{"compound": "monoclinic hafnium(IV) oxide", "space_group": "P2₁/c", "system": "tungsten incorporated on the hafnium sublattice adjacent to scandium incorporated on the hafnium sublattice, charge -1, spin 1, about C1 symmetry, nucleus: O with 2 Hf at 2.04 to 2.10 Å and 1 W at 2.06 Å, 2.06 Å from the atom with the most spin", "method": "hybrid DFT (HSE06)", "net p spin on the atom (in its PAW sphere) [electrons]": 0.024}
{"compound": "α-aluminum(III) oxide", "space_group": "R-3c", "system": "oxygen self-interstitial adjacent to yttrium incorporated on the aluminum sublattice, charge +2, spin 1, about C1 symmetry, nucleus: O with 3 Al at 1.88 to 2.00 Å and 1 O at 2.16 Å, with the most spin", "method": "hybrid DFT (HSE06)", "net p spin on the atom (in its PAW sphere) [electrons]": 0.572}